{"compound": "the gas-phase reaction InH2(NCO) → InH + HNCO", "method": "transition-state theory on r2SCAN-D4//PBE0-D3(BJ)", "remark": "not checked against measurements", "log10 of the high-pressure rate constant in s⁻¹ (200 °C)": -6.2, "log10 of the high-pressure rate constant in s⁻¹ (300 °C)": -2.7, "log10 of the high-pressure rate constant in s⁻¹ (400 °C)": -0.3}
{"compound": "hydrogen-passivated germanium (110) surface outside the reaction site", "system": "reaction SiH2I2(g) → SiH2I* + I* (dissociative adsorption) at two bonded surface atoms (bare Ge and bare Ge), A = 1.36 nm² per surface cell", "method": "HSE06-D3(BJ)//r2SCAN+rVV10 with a ωB97M-V cluster correction", "remark": "not checked against measurements", "adsorption energy before reaction (negative if bound) [eV]": -0.72, "reaction energy (from the separated reactants to the product) [eV]": -2.36}
{"compound": "an extra Sn atom in fluorosilicate glass (SiOF) with 7% F", "system": "charge 0, mean over cells' lowest sites", "method": "HSE06 on r2SCAN geometries", "remark": "not checked against measurements; the glass is a bond-switching model", "solution energy (against a free Sn atom) [eV]": -0.16}
{"compound": "surface reaction N(CH3)2(ads) + O(ads) → CH3NCH2(ads) + OH(ads) on W(110)", "method": "harmonic transition-state theory on optB88-vdW//rev-vdW-DF2", "remark": "the same calculation in rev-vdW-DF2 missed its lab check on barriers", "log10 of the forward rate constant in s⁻¹ (200 °C, per site at unit coverages)": -1.3, "log10 of the forward rate constant in s⁻¹ (300 °C, per site at unit coverages)": 1.1, "log10 of the forward rate constant in s⁻¹ (400 °C, per site at unit coverages)": 2.8, "log10 of the backward rate constant in s⁻¹ (300 °C, per site at unit coverages)": 5.1}
{"compound": "amorphous InGaZnO4 of low density (5.53 g/cm³)", "system": "Ga atom (bonded to 4 O at 1.79 to 1.90 Å), defect-free, quenched sample 3", "method": "r²SCAN", "remark": "such values missed their lab check; a learned potential made the glass", "quadrupole coupling C_Q of ⁷¹Ga [MHz]": -16.7, "field-gradient asymmetry η": 0.78}
{"compound": "gas-phase dissociation GeH3(iBu) → GeH3 + iBu", "method": "ωB97M-V//ωB97X-D3(BJ)", "remark": "not checked against measurements", "bond dissociation energy at 0 K [eV]": 3.19}
{"compound": "Ta at the Σ19 (116) symmetric tilt grain boundary about [1-10] in bcc Mo", "system": "A = 0.61 nm² per solute", "method": "r²SCAN", "remark": "only its sign was checked against measurements", "Rice-Wang change in the work of separation per solute atom (negative if embrittling) (solute at its most stable site on either fracture surface) [eV]": 0.30, "change in the work of separation per area (solute at its most stable site on either fracture surface) [J/m²]": 0.08}
{"compound": "amorphous SiO2 of low density", "system": "one Cl2 molecule, at one cell's lowest site, centred 3.26 Å from the nearest atom of the undisturbed glass, closest contact Cl to O 2.95 Å", "method": "rev-vdW-DF2 on r2SCAN+rVV10 geometries", "remark": "not checked against measurements; the glass is a bond-switching model", "solution energy (from the free gas, negative if bound) [eV]": -0.46}
{"compound": "H segregated to the coincidence interface between Mo(110) and Ru(0001)", "system": "lowest-energy interstitial site, 1 solute atom per 1.05 nm², 15:16 surface-cell match, 24.7° rotation, Ru strains of 3% and 0.9%", "method": "r²SCAN", "remark": "not checked against measurements; an idealized interface, with no sites tried inside the Ru", "segregation energy from an interstitial site in bulk Mo (negative if bound) [eV]": -0.51}
{"compound": "Mo2N", "space_group": "I4_1/amd, no. 141", "system": "freestanding (100) thin film (t = 0.43 nm), thickness 2 ML, temperature 300 K, current direction [010]", "method": "PBEsol on rescaled r2SCAN geometries", "remark": "not checked against measurements", "ballistic conductance per width [G₀/nm]": 6.98, "ballistic conductance per cross-sectional area [×10¹⁵ S/m²]": 1.28, "ratio to the bulk's ballistic conductance per area": 1.34, "ratio to the bulk's conductivity (at the same constant relaxation time)": 1.23}
{"compound": "clean NiSi(010) (Pnma setting, b the shortest axis)", "system": "surface Ni atom (bonded to 4 Si, and to C of the adsorbate; 0.1 Å above the adsorbate-free surface's top heavy atom) beside intact adsorbed Co(CO)3(NO), adsorbed at a surface density of 0.89 × 10¹⁴ per cm²", "method": "r2SCAN on r2SCAN+rVV10 geometries", "remark": "the thin slab distorts; the surface is metastable, as it has a lower form; partly dissociated, with a bond stretched by over 18%; a bond of the surface opens", "Bader charge of Ni (ground state) [e]": -0.29, "Bader charge of Ni (with the core hole, counting its charge) [e]": 0.04}
{"compound": "RuO4 adsorbed on Ru(10-15)", "method": "detailed balance with unit sticking on optB88-vdW//rev-vdW-DF2", "remark": "the same calculation in rev-vdW-DF2 missed its lab check on binding energies", "log10 of the desorption rate constant in s⁻¹ (200 °C)": -52.0, "log10 of the desorption rate constant in s⁻¹ (300 °C)": -39.9, "log10 of the desorption rate constant in s⁻¹ (400 °C)": -31.5}
{"compound": "amorphous In-Ga-Zn oxide (In:Ga:Zn = 3:2:1)", "system": "O atom (bonded to 3 In and 1 Ga; 3.01 Å from the defect) at an O vacancy holding one H (charge +1; as H on metal; the missing O was bonded to 2 In and 2 Ga; nearest metals In at 2.0 Å, Ga at 2.3 Å, In at 2.3 Å, Ga at 2.4 Å and In at 2.9 Å)", "method": "LAK on r2SCAN geometries", "remark": "such values missed their lab check; a learned potential made the glass", "quadrupole coupling C_Q of ¹⁷O [MHz]": 1.71}
{"compound": "gaseous GaH3(OMe2)", "system": "name: (dimethyl ether)trihydridogallium", "method": "ωB97X-D3(BJ)", "Hirshfeld charge on the Ga atom [e]": 0.23, "Hirshfeld charge on each lone H on the central Ga [e]": -0.15, "Hirshfeld charge on the dimethyl ether ligand [e]": 0.24}
{"compound": "Ru(PF3)3(a) → Ru(PF3)2(a) + PF3(a) at the Al-terminated RuAl(100) surface", "method": "harmonic transition-state theory on r2SCAN+rVV10//rev-vdW-DF2", "remark": "the same calculation in rev-vdW-DF2 missed its lab check on barriers; the barrier may be too low, as DFT didn't follow the whole path", "log10 of the forward rate constant in s⁻¹ (200 °C)": -2.9, "log10 of the forward rate constant in s⁻¹ (300 °C)": 0.0, "log10 of the forward rate constant in s⁻¹ (400 °C)": 2.1}
{"compound": "unsupported (111) nanosheet comprising 3 cationic layers of orthorhombic Pca21-Hf0.5Zr0.5O2", "system": "polarization along c, alternating Hf and Zr planes, 4 O per 45 Å² cell on each surface replaced by 2 F each", "method": "PBEsol on r2SCAN+rVV10 geometries", "remark": "not checked against measurements; includes the effect of the field from its faces' net charge; it may have no barrier to the lower form; only metastable", "excess energy per surface area (mean of both faces, relative to the crystal and free HF and H2O at 0 K) [J/m²]": -0.701, "energy relative to the bulk monoclinic (P21/c) phase and free HF and H2O at 0 K [meV per cation]": -275.5, "energy change from the bare film (per O replaced by 2 F, taking up HF and giving off H2O, negative if favorable) [eV]": -1.405}